Simulation summary

Within r2SCAN+U, V(SeO$_{3}$)$_{2}$ (P2$_{1}$/c, no. 14) is found to have a nearest-neighbour bond length d(Se–O) of 1.70 Å and a nearest-neighbour bond length d(V–O) of 1.91 Å.
ZnAs$_{2}$O$_{4}$ (P4$_{2}$/mbc, no. 135) was studied in r²SCAN, where its nearest-neighbour bond length d(As–O) equals 1.74 Å and its nearest-neighbour bond length d(Zn–O) equals 2.02 Å.
TlCuInF$_{6}$ (Imma, no. 74) was studied in r2SCAN+U, where its nearest-neighbour bond length d(Cu–F) equals 1.86 Å, its nearest-neighbour bond length d(In–F) equals 2.07 Å and its nearest-neighbour bond length d(Tl–F) equals 2.67 Å.
BaMg3Ag (P63/mmc) was studied in r²SCAN, where its nearest-neighbour bond length d(Mg–Ag) equals 2.76 Å and its nearest-neighbour bond length d(Ba–Mg) equals 3.63 Å.
KNaHgBr$_{4}$ (P2$_{1}$/m, no. 11) was studied in r2SCAN+rVV10, where its nearest-neighbour bond length d(Hg–Br) equals 2.58 Å, its nearest-neighbour bond length d(Na–Br) equals 2.92 Å and its nearest-neighbour bond length d(K–Br) equals 3.17 Å.
Within r²SCAN, NiZr2Se4 (C2/m) is found to have a nearest-neighbour bond length d(Ni–Se) of 2.53 Å and a nearest-neighbour bond length d(Zr–Se) of 2.68 Å.
CaAuSn2 (Cmcm) was studied in r²SCAN, where its nearest-neighbour bond length d(Au–Sn) equals 2.82 Å and its nearest-neighbour bond length d(Ca–Au) equals 3.14 Å.
HfZrV$_{4}$ (F222, no. 22) was studied in r²SCAN, where its first-neighbor distance r(V–V) equals 2.54 Å, its nearest-neighbour bond length d(Zr–V) equals 2.90 Å and its nearest-neighbour bond length d(Hf–V) equals 2.91 Å.